Simulation summary

Cs$_{2}$TlRhF$_{6}$ (space group Fm-3m, no. 225) | HSE | calculated minimum direct band gap 4.36 eV
K2Ru(NO)(NO2)2Cl3 (space group P21/m) | r2SCANh | calculated minimum direct band gap 3.38 eV | crystal density 2.55 g cm⁻³ | energy above the lowest-energy combination of other phases 51 meV per atom